formula; space group; case; functional; hydrolysis reaction energy ΔE for NH₃ generation [eV per H₂O]
magnesium tantalum nitride Mg₂TaN₃; No. 12; anion: N; r²SCAN; -1.66
spinel GeSi₂N₄; -; anion: N; r²SCAN; -1.22